Compound & Symmetry & Functional & net magnetization [μB/atom] \\
\hline
LaScHfO$_{5}$ & C2/m & r²SCAN & 0.00 \\
Ti2V4CoGa3 & R3m & r²SCAN & 0.35 \\
VTcO$_{4}$ & I4$_{1}$md & r²SCAN & 0.00 \\
LaTa2NbN6 & C2/m & r²SCAN & 0.00 \\
LuGaO & P$\bar{3}$ & r²SCAN & 0.00 \\
Ca$_{2}$VWO$_{6}$ & P2$_{1}$/c & r²SCAN+U & 0.00 \\
Rb2AuBi & Cmcm & r²SCAN & 0.00 \\
Y$_{2}$Cu$_{5}$Bi & Amm2 & r²SCAN & 0.00 \\
GaBN$_{2}$ & I$\bar{4}$2d & r²SCAN & 0.00 \\
TiP3N6 & Pnnm & r²SCAN+rVV10 & 0.00 \\
Na$_{5}$HfP$_{3}$ & P2$_{1}$/c & HSE & 0.00 \\
Sr$_{3}$La$_{2}$Sb$_{4}$ & P4$_{1}$ & r²SCAN & 0.00 \\
ordered Cd$_{0.5}$Zn$_{0.5}$Sb & P2$_{1}$/m & r²SCAN & 0.00 \\
VBrF$_{2}$ & I4$_{1}$/amd & r²SCAN+U & 0.50 \\
Nb$_{4}$Fe$_{7}$Ge & P$\bar{3}$m1 & r²SCAN & 0.00 \\
ZnGa$_{2}$SiO$_{6}$ & P4/nmm & r²SCAN & 0.00 \\